Computed values

ordered In₀.₅Al₀.₅As₀.₅Sb₀.₅ in R3m, S replacing As, substitution level 1/7 by DFT-PBEsol => substitution energy 0.21 eV
YScGaN₃ in P3m1, Si replacing Ga, substitution level 1/4 by DFT-PBEsol => substitution energy -0.37 eV
NaAlTe₂ in Amm2, As replacing Te (4-fold site), substitution level 1/18 by PBE+D3(BJ) => substitution energy 0.49 eV
A15 Mo₃Ga, Ge replacing Ga, substitution level 1/8 by PET-MAD-S 1.6 (machine-learned potential) => substitution energy 0.21 eV
Zr4CN3 in R-3m, Sc substituting for Zr (next to 3 C and 3 N), 1 in 16 by DFT-PBE => substitution energy -0.10 eV
AlBN₂ in P3m1, Zn replacing Al, substitution level 1/9 by DFT-PBE (remark: doubtful: it includes the strain energy of another functional's geometry) => substitution energy 4.39 eV
ordered Mg₀.₅Zn₀.₅Sn₀.₅Ge₀.₅O₃ in R3, Cd replacing Mg, substitution level 1/4 by DFT-PBEsol (remark: doubtful) => substitution energy 3.97 eV
WMo3S8 in Pmm2, N substituting for S (site 1 of 4), 1 in 16 by PBE+D3(BJ) => substitution energy 1.79 eV
InGa3O6 in R3, Ge substituting for Ga (site 3 of 3), 1 in 12 by DFT-PBEsol => substitution energy 1.87 eV
ordered Si₁.₂₅Ge₁.₇₅N₄ in P1, O replacing N (site 10 of 16), substitution level 1/16 by SevenNet-0 (machine-learned potential) => substitution energy -1.51 eV
ordered Mg₀.₇₅Zn₀.₂₅O in Pm3̄m, S replacing O (next to 6 Mg), substitution level 1/16 by DFT-PBEsol (remark: doubtful: it includes the strain energy of another functional's geometry) => substitution energy 4.86 eV
KNaTiF6 in F-43m, Ba substituting for K, 1 in 4 by DFT-PBE => substitution energy -1.40 eV
Li2TaNbO6 in R-3, W substituting for Nb, 1 in 4 by DFT-PBE (remark: doubtful) => substitution energy 2.48 eV
cubic Laves phase SrIr₂, Au replacing Ir, substitution level 1/16 by DFT-PBEsol (remark: doubtful: it includes the strain energy of another functional's geometry) => substitution energy -0.87 eV
MoWS4 in P-6m2, Cr substituting for Mo, 1 in 4 by DFT (LDA) (remark: doubtful) => substitution energy 0.83 eV
GeSi₂N₄ in P2₁/m, Ga replacing Ge, substitution level 1/4 by revPBE+D3 (remark: doubtful: it includes the strain energy of another functional's geometry) => substitution energy 0.45 eV